DFT results

crystal	space group	case	functional	lowest optical phonon at the zone centre (negative if imaginary) [cm⁻¹]
SrCoF6	R-3m	+0.75% uniaxial strain along [1-100]	DFT-r2SCAN	-44.38